DFT results

| crystal | symmetry | method | remark | formation energy [eV per atom] |
|---|---|---|---|---|
| Al6MoWCo4 | I4/mmm, tetragonal | GGA-PBEsol | - | -0.4 |
| CsRbS | P42/mmc | r2SCAN meta-GGA | - | -1.2 |
| Rb2AcYTeS3 | Pm, monoclinic | r2SCAN meta-GGA | - | -2.0 |
| InGaScP3 | P6_3mc, hexagonal | GGA-PBEsol | - | -0.5 |
| MgGaAlSe2STe | P1, triclinic | LAK | - | -1.0 |
| TiRhCu | C2/c | GGA-PBEsol | - | -0.5 |
| LiYRhAs | F-43m, cubic | TM | - | -0.8 |
| Cd6HgSe3Te4 | R3m, rhombohedral | r2SCAN meta-GGA | - | -0.6 |
| ordered Sn0.125Ge0.875 | I-42m, tetragonal | DFT-LDA | - | 0.0 |
| MgGaAsO | Pca2_1, orthorhombic | GGA-PBEsol | - | -1.3 |
| TaV5Rh2 | P-4m2, tetragonal | HSE06 hybrid DFT | doubtful: it includes the strain energy of another functional's geometry | -0.4 |
| Mg2HgZnTe4 | P3m1, trigonal | PET-OMat-S (machine-learned potential) | - | -0.6 |
| MnAl2S2Se2 | P1, triclinic | GGA-PBEsol | - | -0.8 |
| LaCo5Al2 | I4/mmm | HSE06 hybrid DFT | doubtful | -0.1 |
| ZnHfPtPd | F-43m, cubic | TM | doubtful: it includes the strain energy of another functional's geometry | -0.8 |
| IrPdO4 | Cmmm, orthorhombic | GGA-PBEsol | - | -0.7 |
| GaAl2BN4 | I-42m | AM05 | doubtful: it includes the strain energy of another functional's geometry | -1.1 |
| Mn2GeTe4 | I-42m, tetragonal | GGA-PBEsol | - | 0.0 |
| WPd3In2 | P4/mmm, tetragonal | PET-OMat-S (machine-learned potential) | - | -0.2 |
| GaAl2BAs4 | R3m | r2SCAN meta-GGA | - | -0.3 |
| ScPdGa5 | P4/mmm, tetragonal | MS1 | - | -0.6 |
| TaTi2C2N | P3m1, trigonal | HSE06 hybrid DFT | doubtful: it includes the strain energy of another functional's geometry | -1.2 |
| Ti2Bi5Se12 | C2/m, monoclinic | MACE-MPA-0 (machine-learned potential) | - | -0.5 |
| Cu2In2S3Te | C2 | vdW-DF3-opt2 | - | -0.5 |
| SbGa3P4 | P3m1 | PET-OMat-S (machine-learned potential) | - | -0.2 |
| Sn5Ge4Si3 | P3m1 | vdW-DF-cx | doubtful: it includes the strain energy of another functional's geometry | 0.1 |
| ZrTiSn | P4/nmm, tetragonal | optB88-vdW | - | -0.4 |
| Sb2GaP3 | R3, rhombohedral | r2SCAN meta-GGA | - | 0.2 |
| Pb5SnS6 | C2/m, monoclinic | r2SCAN meta-GGA | - | -0.6 |
| MgY2F8 | C2/m, monoclinic | r²SCAN+D3(BJ) | - | -4.3 |
| CaSiN2 | Cmce, orthorhombic | MS-PBEl | - | -1.1 |
| Ti4AuSiC2 | P-6m2, hexagonal | r²SCAN+SOC | - | -0.8 |